Computed values

DFT-r2SCAN gives the (100) surface plane of cesium gold hydride (Cs2AuH5) (No. 107) (15.5 Å thin film) a VBM depth below vacuum of 3.21 eV.
DFT-r2SCAN predicts that the (11-20) surface plane of sodium beryllium phosphide (NaBeP) (No. 194) (5.5 Å thin film) has an electron affinity of 2.99 eV.
DFT-PBEsol gives a neutral Al vacancy (site 2 of 4) in Ca3LaAl8 (R3m) (48-atom cell, from the pure elements) an energy of formation of 1.51 eV.
rMS-RPBEl gives CuGaOS (No. 14) a calculated band gap Eg of 0.16 eV.